DFT results

actinium dihydride (AcH<sub>2</sub>) (space group Fm-3m, cubic) (uniaxial [111] strain of -2.25%, laterally clamped) was studied in PBEsol, where its calculated bandgap equals 0.00 eV.